Calculated properties

1. layered Ruddlesden-Popper perovskite Ba<sub>5</sub>Sn<sub>4</sub>O<sub>13</sub>, stress-free I4/mmm crystal, undistorted RP cell directions, a no longer than b: PBEsol (remark: its symmetry isn't settled) length of lattice vector a 4.132 Å, lattice parameter b 4.132 Å, cell length c 37.882 Å, volume per formula unit 323.32 Å3
2. B3-type AlN with cation-site occupancies of 12.5% B and 12.5% La, fully relaxed, single Al<sub>36</sub>B<sub>6</sub>La<sub>6</sub>N<sub>48</sub> SQS: r2SCAN+rVV10 (remark: not checked against measurements) unit-cell dimension a 4.450 Å
3. indium(III) arsenide in F-43m, P = 4 GPa, hydrostatic and constant: PBEsol length of lattice vector a 5.963 Å; vs expt.: InAs (zincblende, F-43m) at ambient pressure: a = 6.059 Å
4. layered hexagonal (held flat) ZnO with Al on 8.33% of the cation sites and compensating vacancies on 4.17% of the cation sites, stress-free, one quasi-random Zn42Al4O48 cell: PBEsol unit-cell dimension a 3.399 Å, c-axis length 4.434 Å
5. rock-salt MgO:Zr,Li with 1 Zr_Mg and 2 Li_Mg in 16 formula units, zero-stress geometry with Cm symmetry, lowest-energy atomic arrangement found, axes chosen so that a<sub>pc</sub> ≤ b<sub>pc</sub> ≤ c<sub>pc</sub>: LDA (remark: not checked against measurements) length of lattice vector a 4.180 Å, lattice parameter b 4.190 Å, cell length c 4.194 Å, volume per formula unit 18.36 Å3
6. zinc blende ZnS doped with 16.7% Mg on the cation sites, fully relaxed, single Zn<sub>40</sub>Mg<sub>8</sub>S<sub>48</sub> SQS: LDA (remark: not checked against measurements) unit-cell dimension a 5.346 Å
7. polar orthorhombic (Pca21) Hf0.5Zr0.5O2 with Ag on 6.25% of the cation sites and compensating vacancies on 4.69% of the O sites, stress-free, one quasi-random Hf15Zr15Ag2O61 cell: LDA (remark: not checked against measurements) unit-cell dimension a 5.169 Å, lattice constant b 5.003 Å, c-axis length 5.052 Å
8. oxygen-deficient Y-doped rutile TiO<sub>2</sub> (2 Ti-site Y and 1 O vacancy in 8 f.u.), coherent (110) epitaxy on MoO<sub>2</sub>, most stable of the configurations tested, P1, ideal rutile setting with a ≤ b: r2SCAN+rVV10 (remark: not checked against measurements; the rutile cell is partly reconstructed; functionals give different space groups; for one orientation of the dopants; the film keeps a shear from its dopants' order) length of lattice vector a 4.833 Å, lattice parameter b 5.364 Å, cell length c 2.786 Å
9. polar orthorhombic HfO<sub>2</sub> (space group Pca2_1) with 3.12% of the cations replaced by Y and 1.56% of the anions replaced by F, fully relaxed, single Hf<sub>31</sub>YO<sub>63</sub>F SQS: HSE06 (remark: not checked against measurements) unit-cell dimension a 5.253 Å, lattice constant b 5.044 Å, c-axis length 5.075 Å
10. zinc(II) sulfide in F-43m: PBEsol length of lattice vector a 5.360 Å; vs expt.: a = 5.405 Å (zincblende)
11. NaCl-type Zn<sub>0.67</sub>Mg<sub>0.33</sub>O with Ce on 2.08% of cation sites, compensated by 2.08% cation-site vacancies, fully relaxed, single Zn<sub>30</sub>Mg<sub>16</sub>CeO<sub>48</sub> SQS: LDA (remark: not checked against measurements) unit-cell dimension a 4.215 Å
12. wurtzite-type GaN with chromium substituted on 4.17% of the cation sites, fully relaxed, single Ga<sub>46</sub>Cr<sub>2</sub>N<sub>48</sub> SQS: HSE06 (remark: not checked against measurements) unit-cell dimension a 3.191 Å, c-axis length 5.168 Å